Calculated properties

PBEsol+U predicts that the neutral Vac_V defect in LiMgVO4 in Cmcm (supercell of 28 atoms) (remark: doubtful) has a net spin magnetic moment per cell of 5 μ_B.
LDA gives the (001) surface of Te11Se in C2 (5.9 Å film) an EA of 5.1 eV.
revPBE gives the (100) surface plane of eta2-AlCu (15.9 Å thin film) (remark: doubtful: it includes the strain energy of another functional's geometry) a surface energy σ of 1.4 J m⁻².
GGA-PBE gives the neutral V_Y defect in InYAl2N4 in P-42m (vs. pure elements, 32 atoms/cell) a ΔEf of 7.8 eV.